First-principles data

Crystal, System, Theory, Remark, "Energy change from the stoichiometric interface (relative to O2 and N2 at 0 K, uncorrected) [eV per O replaced]"
short-circuited Mo(110)/Pca2_1-ZrO₂(001)/Mo(110) heterostructure, "8 cation planes thick, bcc Mo strained to fit the film, abrupt single-domain model, polarization counted from cubic fluorite, with 1/2 O removed and 1/2 N added for each outermost cation at its top interface, polarized away from the top interface", RPBE on r2SCAN+rVV10 geometries, not checked against measurements; includes any change in the interface's reconstruction, 2.08